Computed values

[ωB97M-V//ωB97X-D3(BJ)] gaseous Pt(CO)(NCMe), name: (acetonitrile)(carbonyl)platinum (remark: not checked against measurements): adiabatic electron affinity (AEA) = 0.38 eV
[r²SCAN-D4//ωB97X-D3(BJ)] gaseous SiH2BrI, name: bromoiodosilane (remark: not checked against measurements): adiabatic electron affinity (AEA) = 1.13 eV, anion vertical detachment energy = 2.62 eV